Calculated properties

[r²SCAN] SnSi3 (tin silicide) (Fmm2, no. 42) (remark: without LO-TO splitting): highest phonon wavenumber at q = 0 (without LO–TO splitting) = 484 1/cm
[r²SCAN] Cr2InB2 (chromium indium boride) (Cmmm, no. 65), uniaxial [010] strain of +4.5%, laterally clamped: lowest q = 0 optical phonon frequency ν_opt (minus sign if imaginary) = 93.06 1/cm
[HSE06] Ca2SF2 (P-3m1), +1.5% shear strain between [0001] and [1-100]: lowest q = 0 optical phonon frequency ν_opt (minus sign if imaginary) = 151.8 1/cm
[PET-OMat-S (machine-learned potential)] MgCd4Te5 (magnesium cadmium telluride) (I-4m2, no. 119), (001)-plane biaxial strain: -2% (remark: without LO-TO splitting): highest phonon wavenumber at q = 0 (without LO–TO splitting) = 267 1/cm
[OFR2] Pd-Ag-Sn compound Pd2AgSn (P4/mmm, no. 123): electronic density of states near the Fermi level (within about 0.2 eV) = 0.440 states/eV per atom
[BLYP] Ba-Sr-Mg compound BaSr2Mg (P4/mmm, no. 123): electronic density of states near the Fermi level (within about 0.2 eV) = 1.347 states/eV per atom, mean carrier speed at the Fermi energy = 2.626 10⁵ m/s
[GGA-PBEsol] Pt-Cu-Al compound PtCu2Al (P2/m, no. 10): ΔE_f = -0.42 eV atom⁻¹
[r²SCAN] La2Zn3Ge (lanthanum zinc germanide) (Pmm2, no. 25): ΔE_f = -0.57 eV atom⁻¹
[optB88-vdW] Pt4SiP (R-3m): ΔE_f = -0.38 eV atom⁻¹
[LDA] Mo-Rh-Sn compound MoRh6Sn (P4/mmm, no. 123): average volume per atom = 14.1 Å3/atom
[GGA-PBEsol] KGe2H3O5 (P1): average volume per atom = 14.7 Å3/atom
[GGA-PBEsol] ZrTi3Co4Si4 (I4mm): longitudinal sound velocity v_l (polycrystalline) = 7.202 km s⁻¹, transverse acoustic velocity v_T in polycrystalline form = 4.052 km s⁻¹, elastic Debye temperature θ_D = 564.8 K